According to HISS, interstitial H near the interface of amorphous Al2O3 on ZnO(11-20) (4.2 Å into the amorphous Al2O3 from interface 2, bonded to 1 O at charge +1, bonded to 1 Al at charge -1) (remark: one site in one model; shallow levels aren't counted; includes a wider rearrangement of the stack) has a lowest-energy charge state over the entire ZnO bandgap of 1 e.